Within DFT (LDA), In-site Au (Au_{In}) in Pd3In (space group Pm-3m) (1 out of 8) is found to have a near-Fermi-level density of states (DOS, window half-width ≈ 0.4 eV) of 0.839 states/eV per atom. Within rev-vdW-DF2, NbSn2S4Se2 (space group C2/m) is found to have a near-Fermi-level density of states (DOS, window half-width ≈ 0.4 eV) of 0.316 states/eV per atom.